Simulation summary

compound & space group & method & remark & ΔH$_f$ [eV atom⁻¹] & experiment \\
\hline
InS & P$\bar{6}$m2 & PET-OMAD-S+D3(BJ) (machine-learned potential) & - & -0.59 & InS (Pnnm): formation enthalpy -133.9 kJ/mol (298 K) \\
BaLi$_2$Se$_2$ & I4/mmm & DFT (PBEsol) & - & -1.57 & - \\
Pd$_2$PtSe$_6$ & R$\bar{3}$ & PET-OMat-S (machine-learned potential) & doubtful: it includes the strain energy of another functional's geometry & -0.32 & - \\
MnNbAl & P6$_3$/mmc & SevenNet-l3i5 (machine-learned potential) & - & -0.26 & - \\
ordered Sn$_{0.25}$Si$_{0.625}$Ge$_{0.125}$ & Pm & HSE06 hybrid DFT & - & 0.11 & - \\
Ti$_3$MoIr$_2$ & Cmmm & HSE06 hybrid DFT & doubtful: it includes the strain energy of another functional's geometry & -0.90 & - \\
La$_3$Sb$_2$Se & P$\bar{3}$m1 & PET-OMat-S (machine-learned potential) & - & -1.52 & - \\
Nb$_2$GaC & R3m & OFR2 & - & -0.62 & - \\
SrGa$_2$H$_2$ & P$\bar{3}$m1 & revTPSS & doubtful: it includes the strain energy of another functional's geometry & -0.46 & - \\
ordered Cd$_{1.5}$Hg$_{0.5}$MnTe$_3$ & P3m1 & SevenNet-0+D3(BJ) (machine-learned potential) & not the ground state & -0.21 & - \\
YAlSi & I41md & r2SCAN meta-GGA & - & -0.68 & - \\
SnCdSeTe & P6$_3$mc & MS1 & doubtful: it includes the strain energy of another functional's geometry & -0.28 & - \\
TeSeO4 & Pmc21 & r2SCAN+rVV10 & - & -0.97 & - \\
Ta$_2$V$_5$ & I4/mmm & rMS-RPBEl & - & 0.03 & - \\
YAu$_5$ & F$\bar{4}$3m & BLYP & - & -0.48 & - \\
ordered Rb$_{0.5}$K$_{0.5}$LiSe & P4mm & DFT-LDA & - & -1.27 & - \\
K$_2$HOCl & P2$_1$/m & MACE-MPA-0 (machine-learned potential) & - & -1.70 & - \\
ordered CrGeS$_{0.5}$Te$_{1.5}$ & R3m & SevenNet-0 (machine-learned potential) & doubtful: it relaxed to a cell whose proportions differ from the given one's by over 8% & -0.16 & - \\
SrNa$_2$SiS$_3$Se & Cm & DFT (PBEsol) & - & -1.28 & - \\
LaIrC$_2$ & Cmcm & SCAN & doubtful: it includes the strain energy of another functional's geometry & -0.43 & - \\
Co$_5$Al$_4$Si & P4/mmm & SevenNet-0 (machine-learned potential) & - & -0.64 & - \\
Zr$_7$In & Fm$\bar{3}$m & MS2 & doubtful: it includes the strain energy of another functional's geometry & -0.08 & - \\
Cs2ThAu2Te4 & C2/m & PET-MAD-S 1.6 (machine-learned potential) & - & -1.10 & - \\
Sc$_2$ZnSnN$_4$ & Pm & WC & doubtful: it includes the strain energy of another functional's geometry & -0.87 & - \\